## MgGeO3(11-1)/PbTi3O7(001) stack
r2SCAN+rVV10 with HSE06 band edges results
valence offset (film less substrate): -1.17 eV
conduction offset (film less substrate): 0.133 eV

## ScPdSb(100)/PbBrF(001) stack
r2SCAN+rVV10 with HSE06 band edges results
valence offset (film less substrate): 3.57 eV
conduction offset (film less substrate): 0.706 eV

## Si3Ge(112) [diamond structure (110)]/Na2O(110) stack
r2SCAN+rVV10 with HSE06 band edges results
valence offset (film less substrate): 3.46 eV
conduction offset (film less substrate): 0.690 eV

## AgSbF6(110)/Si(100) stack, coincidence cell 2
r2SCAN+rVV10 with HSE06 band edges results
valence offset (film less substrate): -1.96 eV
conduction offset (film less substrate): 0.263 eV

## P-42m AgIn5Se8(001) on I-42d AgGaS2(101)
r2SCAN+rVV10 with HSE06 band edges results
valence offset (film less substrate): -0.258 eV
conduction offset (film less substrate): -1.35 eV

## P-4m2 CdZnTe2(112) [zincblende (110)] on C2/m AlNbO4(001), fit 2
r2SCAN+rVV10 with HSE06 band edges results
valence offset (film less substrate): 3.49 eV
conduction offset (film less substrate): -0.0937 eV

## CaWO4(112)/LaVO4(001) stack
r2SCAN+rVV10 with HSE06 band edges results
valence offset (film less substrate): 0.181 eV
conduction offset (film less substrate): 0.643 eV

## PbTi3O7(100)/CuGaS2(110) stack
r2SCAN+rVV10 with HSE06 band edges results
valence offset (film less substrate): -0.830 eV
conduction offset (film less substrate): 0.272 eV

## Immm K2PtS2(011) on P3121 Te(10-10), fit 2
r2SCAN+rVV10 with HSE06 band edges results
valence offset (film less substrate): -0.209 eV
conduction offset (film less substrate): 1.78 eV

## cubic ZnS(110)/trigonal SiO2(10-10) stack
r2SCAN+rVV10 with HSE06 band edges results
valence offset (film less substrate): 2.48 eV
conduction offset (film less substrate): -1.99 eV
lab value: the interface of SiO2 with ZnS: valence band offset = 2.8 eV (ZnS's edge is the higher, (111) face)

## K2Te(110)/La2TiO5(100) stack
r2SCAN+rVV10 with HSE06 band edges results
valence offset (film less substrate): 2.09 eV
conduction offset (film less substrate): -0.226 eV

## Sb2Se3(101)/CaSe(100) stack, coincidence cell 2
r2SCAN+rVV10 with HSE06 band edges results
valence offset (film less substrate): -0.504 eV
conduction offset (film less substrate): -2.01 eV

## BP(110)/AgCl(110) stack
r2SCAN+rVV10 with HSE06 band edges results
valence offset (film less substrate): 1.63 eV
conduction offset (film less substrate): 1.23 eV

## cubic CdS(110)/RuSb2(010) stack
r2SCAN+rVV10 with HSE06 band edges results
valence offset (film less substrate): -1.15 eV
conduction offset (film less substrate): 0.442 eV

## Sr3SiO5(101)/BiO2(11-1) stack
r2SCAN+rVV10 with HSE06 band edges results
valence offset (film less substrate): 1.11 eV
conduction offset (film less substrate): 4.41 eV

## Ba2ZnN2(110)/rhombohedral Al2O3(01-12) stack
r2SCAN+rVV10 with HSE06 band edges results
valence offset (film less substrate): 2.98 eV
conduction offset (film less substrate): -4.03 eV